Computed values

[r²SCAN + Boltzmann transport] fcc Rh(100) with 4.3 O atoms per nm², deposited at random and annealed, mean of 2 samples, 116 Å² surface cell (remark: this method missed its lab check; the samples are probably one ordered structure): diffuseness 1 - p of electron scattering (share of drift momentum lost, 0 if specular) = 0.971, added resistivity times thickness per surface of a thick film = 6.47 μΩ cm nm
[one-shot HSE06 on r²SCAN+rVV10 orbitals and geometries] unsupported 3-cation-layer ZrO2 (110) slab cleaved from the centrosymmetric orthorhombic Pbcn phase, indexed on a 5.0 × 5.6 × 5.2 Å cell, bare (remark: not checked against measurements; the Pbcn crystal isn't quite a minimum; it may have no barrier to the lower form; only metastable; the k-mesh can miss a band edge): electron affinity (from the bulk band edge, mean of both faces) = 1.08 eV
[HSE] InGaZnO4 (IGZO) (space group P2/m), Hg dopant on a Ga site (Hg_Ga), with its cations ordered, net spin 0 μB at charge +1 and 1 μB at charge 0 (remark: such values missed their lab check): relaxation energy (charge +1, from the geometry of charge 0) = 0.68 eV, Huang Rhys factor (charge +1, from the geometry of charge 0) = 14, effective phonon energy (charge +1, along the +1/0 configuration coordinate) = 39 meV, relaxation energy (charge 0, from the geometry of charge +1) = 0.82 eV, Huang Rhys factor (charge 0, from the geometry of charge +1) = 18, effective phonon energy (charge 0, along the +1/0 configuration coordinate) = 39 meV
[RPBE] (32-52) twin boundary in hcp Zr (remark: not checked against measurements; a lower structure may exist; the work of separation may be too high; may not be converged; may depend on the cell's size): work of separation = 2.65 J/m²
[LAK on r²SCAN geometries] non-crystalline In–Ga–Zn oxide with [In]:[Ga]:[Zn] = 1:3:2, Zn atom (bonded to 4 O; 3.37 Å from the defect) at an O vacancy holding one H (charge +1; as H on metal; the missing O was bonded to 1 In and 2 Ga; nearest metals Ga at 1.8 Å, In at 2.1 Å, Ga at 2.8 Å, Ga at 3.2 Å and Ga at 3.2 Å) (remark: such values missed their lab check; a learned potential made the glass): quadrupole coupling C_Q of ⁶⁷Zn = 21.3 MHz
[rev-vdW-DF2//r²SCAN+rVV10] MoCl5 on the 2×1 Si(100) surface, each dimer half OH- and half H-terminated, with the OH ends all on one side of the row, coverage 0.85 per nm², intact (remark: not checked against measurements; the gap nearly closes, so it's sensitive to the cell and method): adsorption energy (negative if bound) = -1.28 eV
[r²SCAN+rVV10] NO adsorbed on a free-standing hexagonal BN monolayer, coverage 0.74 per nm², intact: shortest nonbonded distance from adsorbate N to surface B = 3.01 Å, largest change in N-O bond length on adsorption = 0.003 Å
[r²SCAN+rVV10] Hf(NEtMe)4 adsorbed on TiN(111), with a full layer of NH in the places of the next N, coverage 0.68 per nm², intact (remark: an idealized termination): shortest nonbonded distance from adsorbate H to surface H = 2.04 Å, largest change in Hf-N bond length on adsorption = -0.014 Å, largest change in C-H bond length on adsorption = 0.010 Å
[LAK on r²SCAN geometries] non-crystalline In–Ga–Zn oxide with [In]:[Ga]:[Zn] = 4:2:3, O atom (bonded to 2 In, 1 Ga and 1 Zn; 3.44 Å from the defect) at an O vacancy holding one H (charge +1; as H on metal; the missing O was bonded to 1 In, 1 Ga and 2 Zn; nearest metals Zn at 1.8 Å, Zn at 2.1 Å, In at 2.5 Å, Ga at 2.9 Å and Zn at 3.4 Å) (remark: such values missed their lab check; a learned potential made the glass): quadrupole coupling C_Q of ¹⁷O = -2.79 MHz
[harmonic transition-state theory on RPBE//rev-vdW-DF2] the reaction BOC(CH3)(CHC(CH3)(O))* → acac* + B* on Ir(211), acac: acetylacetonate: log10 of the forward rate constant in s⁻¹ (200 °C) = 2.4, log10 of the forward rate constant in s⁻¹ (300 °C) = 4.3, log10 of the forward rate constant in s⁻¹ (400 °C) = 5.7, log10 of the backward rate constant in s⁻¹ (300 °C, per site at unit coverages) = 4.8
[ωB97X-D3(BJ)] the gas-phase abstraction CuI + CH3 → Cu + CH3I: activation entropy at 298 K and 1 bar (from separated reactants, doublet path) = -127.9 J/(mol K), zero-point contribution to the activation enthalpy (from separated reactants, doublet path) = 10.1 kJ/mol
[PBEsol (partly with r²SCAN force constants) + T-matrix and Boltzmann transport] 4H-silicon carbide, Mn dopant on a Si site (Mn_Si), 4H polytype, quasi-cubic (k) Si site, charge -2, 5 unpaired electrons, no free-carrier scattering, 1e20 defects/cm³, averaged over directions (remark: the same calculation in r2SCAN missed its lab check on dopants that give free carriers; the defect's scattering is probably a little low; leaves out scattering by the defect's spin or reorientation): lattice thermal conductivity at 300 K (with only the defect's force-constant change) = 262 W/(m K)